Computed values

Formula; Space group; System; Theory; Remark; Result
the reaction Ru(dmbd)(CO)3* → Ru(CH3C(CH)C(CH2)CH3)(CO)3* + H* on Ru(0001) precovered with 7.5 O per nm²; -; 1.59 nm² cell, dmbd: 2,3-dimethylbutadiene; optB88-vdW//rev-vdW-DF2; the same calculation in rev-vdW-DF2 missed its lab check on clean surfaces' barriers; transition-state energy referenced to the vapour-phase reactant -1.27 eV
Rh; No. 225; interstitial C at the intrinsic stacking fault on (111); PBEsol on r2SCAN geometries; not checked against measurements; "defect–fault interaction energy at the energetically preferred fault site, negative if attractive 0.205 eV; segregation energy at the lowest-energy site near the fault (negative = bound) 0.013 eV"
bare Pt(111); -; "tetrakis(dimethylamido)hafnium adsorbed on a full inhibitor layer of ethanol (bound by EtOH → C2H5O* + ½ H2; 4.2 per nm²), 1.67 nm² cell"; rev-vdW-DF2//r2SCAN+rVV10; "not checked against measurements; the reference layer relaxed to a lower form"; energy change on adsorption of the intact molecule (negative if bound) -0.30 eV
hydrogenated amorphous silicon nitride (a-SiN:H, 20 at.% H, Si44N62H26 supercell); -; reaction Si-N + H2 → Si-H + H-N of one molecule with one Si-N bond, at a typical 1.71 Å bond making Si–N–Si angles of 111° and 131°, target Si bonded to 4 N, leaving N to 3 Si; rev-vdW-DF2 on r2SCAN+rVV10 geometries; "the same calculation in r2SCAN+rVV10 missed its lab check on reaction energies; the glass is a bond-switching model; the attacked bond doesn't fully break"; reaction energy ΔE referenced to the isolated molecule and the bare glass, negative if favorable 1.73 eV
bare TiN(100); -; "bis(cyclopentadienyl)ruthenium adsorbed on a full inhibitor layer of pyridine (bound by pyridine → C5H4N* + ½ H2; 4.5 per nm²), 1.78 nm² cell, gas at 10 Pa"; transition-state theory on rev-vdW-DF2//r2SCAN+rVV10; "not checked against measurements; with estimated vibrations"; log10 of the fractional coverage of physisorbed or chemisorbed intact molecules in equilibrium with the gas at 250 °C, not counting reactions -8.0
amorphous SiO2 with a methylated surface, used as a model of SiOCH, having 2.8 Si-CH3 and 1.4 OH per square nanometer; -; "RuO4 adsorbed on a full inhibitor layer of (dimethylamino)trimethylsilane (bound by SiMe3(NMe2) + H* → SiC3H9* + C2H7N; 0.7 per nm²), A = 1.45 nm² per cell"; transition-state theory on optB88-vdW//r2SCAN+rVV10; "not checked against measurements; one patch of a glass that a learned potential made; the slab may have a lower form; with estimated vibrations"; "E_a(molecular desorption, 250 °C) in the Arrhenius rate law 0.58 eV; log10 of the rate coefficient for molecular desorption in s⁻¹ at 150 °C 8.4; log10 of the rate coefficient for molecular desorption in s⁻¹ at 250 °C 9.8; log10 of the rate coefficient for molecular desorption in s⁻¹ at 350 °C 10.7"
otherwise H-terminated 4H-SiC(000-1) with bilayer steps; -; "reaction SiCl3CH3(g) → SiCl2CH3* + Cl* (dissociative adsorption; SiCl2CH3 goes to the C atom and Cl to the Si atom) at an atom of a step's edge and a top atom bonded to it (bare Si and bare C), A = 2.62 nm² per surface cell"; RPBE//r2SCAN+rVV10; not checked against measurements; "adsorption energy of the reactant before it reacts (negative values mean binding) 0.15 eV; reaction energy relative to the separated reactants -1.79 eV"
COOH(ads) → CO2(ads) + H(ads) on the Ir(111) surface; -; -; RPBE//rev-vdW-DF2; not checked against measurements; energy of reaction with all species adsorbed separately -0.15 eV
AlCl3 adsorbed on chlorinated α-Al2O3(0001), with 5.1 terminal Cl and 5.1 bridging OH per nm²; -; not dissociated, surface concentration 0.73E14 cm-2; RPBE-D3//r2SCAN+rVV10; not checked against measurements; adsorption energy per half Al2Cl6 molecule consumed, free Al2Cl6 as reference 0.13 eV
bare tungsten(110); -; reaction Si(OH)(OtBu)3 → Si(OtBu)3* + OH* (Si(OH)(OtBu)3 = tris(tert-butoxy)(hydroxy)silane), A = 1.13 nm² per cell; optB88-vdW//r2SCAN+rVV10; "r2SCAN+rVV10 missed its lab check on barriers; crowded by its periodic images; the adsorbed molecule has a nearly broken bond; the saddle may be that of another motion"; activation energy from the adsorbed state 0.03 eV
amorphous Ga-Zn oxide (Ga:Zn = 1:2); -; "Zn atom (neighbours O at 1.94, 1.96 and 1.97 Å; nearest metal Zn at 2.67 Å; 1.73 Å from the defect) at an O vacancy (charge +1; the missing O was bonded to 4 Zn; nearest metals Zn at 1.7 Å, Zn at 1.7 Å, Zn at 2.2 Å, Zn at 3.2 Å and Zn at 3.3 Å)"; LAK on r2SCAN geometries; "a learned potential made the glass; the structure isn't a minimum in HSE06; this form is never the stable one in HSE06"; "s-orbital spin population in the atom's PAW sphere 0.056 electrons; on-site p spin magnetisation within the PAW radius 0.062 electrons; on-site d spin population (PAW sphere) 0.009 electrons"
non-crystalline Ga-Zn oxide of metal composition Ga:Zn = 5:1; -; "O atom (of those within 4 Å) whose 1s level changes most at an O vacancy holding one H (charge -1; with two electrons trapped on metals)"; LAK ΔSCF on r2SCAN geometries; "not checked against measurements; a learned potential made the glass; most sites are probably less stable than at charge +1"; 1-standard-deviation spread of the O 1s XPS chemical shift over 6 sites 0.56 eV